crystal & space group & case & method & remark & result & observed \\
\hline
Pb$_{5}$Pt$_{2}$ & R-3m, rhombohedral & - & WC & - & V/N 26.9 Å^3/atom & - \\
Mg2Y2MnS6 & C2/m & on the lattice of Mg2Sc2MnS6 & PBEsol+DMFT & - & calculated band gap E$_{g}$ 1.59 eV & - \\
Al$_{3}$Ga$_{2}$In$_{2}$As$_{7}$ & R3m, rhombohedral & - & PET-MAD-S 1.6 (machine-learned potential) & - & heat of formation -0.48 eV/atom & - \\
Fe$_{3}$Ir$_{4}$V & I4/mmm, tetragonal & - & BLYP & not the ground state & magnetization M 0.86 Bohr magnetons per atom & - \\
Cu$_{3}$Pt$_{2}$Ni & Pmmm, orthorhombic & - & DFT (PBEsol) & - & density of states N(E) averaged over approximately E$_{F}$ ± 0.2 eV 0.841 states/eV per atom; spin polarization P close to the Fermi level -32.98 %; maximum site-projected spin moment 0.613 μ_B & - \\
ZrHf$_{3}$C$_{2}$S$_{2}$ & P-3m1, trigonal & - & vdW-DF-cx & - & density of states N(E) averaged over approximately E$_{F}$ ± 0.4 eV 0.206 states/eV per atom & - \\
Y4Ir7Ge6 & Im-3m & - & vdW-DF3-opt1 & - & heat of formation -0.90 eV/atom & - \\
CuCaO$_{2}$ & Cmmm, orthorhombic & +1.5% biaxial strain in the (010) plane & r²SCAN+D3(BJ) & - & calculated band gap E$_{g}$ 0.00 eV & unstrained CuCaO2 (P4/mmm): band gap 1.5 eV \\